Simulation summary

Compound & Theory & Remark & Valence offset (film less substrate) [eV] & Conduction offset (film less substrate) [eV] \\
\hline
LaTaO$_{4}$(100) covered by Y$_{2}$MoO$_{6}$(010) & r2SCAN+rVV10 with HSE06 band edges & - & 0.34 & -1.33 \\
La$_{3}$TaO$_{7}$(110) covered by Li$_{2}$Te(111) & r2SCAN+rVV10 with HSE06 band edges & - & 1.71 & -0.30 \\
ε-GaSe(0001) covered by SnS$_{2}$(0001) & r2SCAN+rVV10 with HSE06 band edges & - & -1.71 & -1.21 \\
CoAsS(010) covered by InGa$_{3}$N$_{4}$(010) [wurtzite (11-20)] & r2SCAN+rVV10 with HSE06 band edges & - & -0.43 & -0.03 \\
F-43m LuNiSb(110) on Fm-3m HfO2(110) & r2SCAN+rVV10 with HSE06 band edges & - & 4.55 & -0.53 \\
AlInP$_{2}$(112) [zincblende (110)] covered by CuInSe$_{2}$(110), coincidence cell 2 & r2SCAN+rVV10 with dielectric-dependent hybrid r2SCAN band edges & not checked against measurements & 0.44 & -1.15 \\
Ga$_{2}$Se$_{3}$(010) covered by SnO(001) & r2SCAN+rVV10 with HSE06 band edges & - & 0.84 & -0.97 \\
CdTe(110) covered by InGaSb$_{2}$(100) [zincblende (110)] & HSE06 & not checked against measurements & 0.79 & -0.39 \\
Cu$_{2}$CdGeSe$_{4}$(001) covered by CaS(100) & r2SCAN+rVV10 with HSE06 band edges & - & -1.04 & 1.52 \\
R3m MoS2(0001) on P42/mnm SnO2(101) & r2SCAN+rVV10 with HSE06 band edges & - & 2.32 & 0.88 \\
AgInS$_{2}$(110) covered by CuBr(110) & r2SCAN+rVV10 & this method missed its lab check & 1.10 & 1.18 \\
CuInSe$_{2}$(101) covered by Zn$_{2}$SnO$_{4}$(001) [spinel (100)] & r2SCAN+rVV10 with HSE06 band edges & - & -1.76 & 0.32 \\